DFT results

With DFT-r2SCAN, we obtain for a neutral Ga-on-La antisite (Ga_La) in orthorhombic LaGaSe2 (#26) (periodic cell with 32 atoms) a computed widest gap near the Fermi level of 0.861 eV and a computed gap between filled and empty levels of 0.000 eV. With DFT-r2SCAN, we obtain for Cu substituting for Au (6-fold site) in Ba2Pt5Au5 (Pmmm) (1 in 10) a density of states within about 0.4 eV of the Fermi level of 0.422 states/eV per atom. With DFT-PBEsol, we obtain for a (11-20)-cut slab of GdB2 (roughly 8 angstroms thick) a lattice constant a of 3.904 Å, a lattice constant b of 5.657 Å, a mean distance to the nearest neighbour of 2.035 Å and a height between the outermost atoms of 6.830 Å. With HISS+SOC, we obtain for the (001) face of monoclinic Ca2LaSbO6 (#14) (slab thickness = 8.2 Å) (remark: doubtful: the cells may differ in a second way, such as a distortion that only some of them made, so their differences needn't come from the stated change) a computed band gap of 5.25 eV. Calculations on a Re-for-Mo substitution (Re_Mo) (site 1 of 2) in δ-MoN (#186) (on 1 of 16 sublattice sites) with r2SCAN-L yield a substitution energy of 1.46 eV. Calculations on B substituting for P (site 2 of 2) in Ta5As2P3 (P-6m2) (1 in 9) with DFT-PBEsol yield a density of states within about 0.4 eV of the Fermi level of 0.391 states/eV per atom. With PBEsol+D3, we obtain for a Sn-for-Ga substitution (Sn_Ga) in tetragonal GaAl3As2Sb2 (#115) (on 1 of 4 sublattice sites) (remark: doubtful: it includes the strain energy of another functional's geometry) a substitution energy of 1.11 eV. With DFT (LDA), we obtain for Zr2I2BrCl (P1) a volume of 26.6 Å³/atom. With DFT-r2SCAN, we obtain for a neutral Zn-site vacancy (V_Zn) in monoclinic La2Zn2Al3 (#11) (28-atom host supercell, chemical potentials taken from the elemental phases) a formation energy of 1.47 eV. With optB88-vdW, we obtain for an Al-for-S substitution (Al_S) in orthorhombic InS (#58) (on 1 of 16 sublattice sites) a computed gap between filled and empty levels of 0.000 eV. Calculations on a Ge-for-Al substitution (Ge_Al) in tetragonal KNaAl2Si2 (#99) (on 1 of 16 sublattice sites) with DFT-r2SCAN (remark: doubtful: the k-mesh, or the interpolation on it, may be too coarse) yield a lattice constant a of 4.172 Å, a lattice constant c of 8.052 Å, a mean distance from the doped site to its 4 nearest neighbours of 2.551 Å and a change in volume per atom of 0.134 %. With HSEsol, we obtain for hexagonal Cu3Sn (#194) a density of states within about 0.4 eV of the Fermi level of 0.205 states/eV per atom.